Calculations on Rh substituting for Si (site 2 of 2) in 4H-SiC (P63mc) (1 in 16) with PBEsol yield a substitution energy of 4.15 eV.
With r2SCAN+SOC, we obtain for the N_B defect (site 2 of 5) in monoclinic magnesium heptaboride (MgB7) (C2/m, No. 12) (1/56 substitution) a substitution energy of 0.28 eV.